Simulation summary

[rVV10] WMoS2Se2 (C2/m) (remark: doubtful): electron band mass = 0.73 m₀
[GGA-PBEsol] Na2InRhO4 (P2/m), Pb substituting for Na (site 1 of 2), 1 in 8: substitution energy = 3.05 eV
[r²SCAN] Ti3In2, film with its surfaces parallel to the (10-11) planes, ~8 Å slab cut parallel to {411} of the cubic parent structure, with Al occupying the outermost In sites: magnetization M = 0.65 μB/atom
[HSE06] Ba3Ag5, film with its surfaces parallel to the (110) planes, ca. 9 Å thick, outermost barium exchanged for lanthanum: WF = 2.88 eV
[MS1] Ta2Cr3Fe (R-3m): magnetization M = 0.51 μB/atom
[r²SCAN] zinc-blende CdS (F-43m): computed largest Eg near the Fermi energy = 1.527 eV, computed energy separation between the highest filled and lowest empty states = 1.527 eV [expt.: band gap = 2.42 eV (sphalerite, 298 K)]
[GGA-PBEsol] Y4PtZn2Al (R-3m), (11-20) surface, 5.0 Å film: computed Eg = 0.00 eV
[GGA-PBEsol] Mg8Pt2Bi3 (Cmmm): lowest optical-branch frequency at the BZ center (negative for an imaginary mode) = 26.10 cm^-1
[GGA-PBEsol] Ba4In2O (I4_1/amd) (remark: without LO-TO splitting): highest phonon wavenumber at q = 0 (without LO–TO splitting) = 260 cm^-1
[r²SCAN] LaRhNiAl2 (Cmme): electronic density of states near the Fermi level (within about 0.4 eV) = 0.600 states/eV per atom
[r²SCAN] Cd3Zn2Se3Te2 (P1), In-on-Zn substitution (In(Zn)) (next to 3 Se and 1 Te), 1/6 substitution (remark: doubtful: the moment doesn't fit the electron count, so bands are partly filled on this k-mesh): net spin magnetisation per cell = 0.833 μ_B, highest spin magnetic moment among all atomic sites = 0.190 μ_B
[HISS] Sb6Se4Te5 (C2/m): computed Eg = 0.27 eV